Al<sub>2</sub>Ga<sub>3</sub>N<sub>2</sub>PSb<sub>2</sub> in No. 8; DFT-LDA (remark: doubtful: it includes the strain energy of another functional's geometry); Ga<sub>3</sub>Al<sub>2</sub>N<sub>2</sub>P<sub>3</sub>–Ga<sub>3</sub>Al<sub>2</sub>N<sub>2</sub>Sb<sub>3</sub> mixing energy (Cm endmembers as reference) 33.37 meV atom⁻¹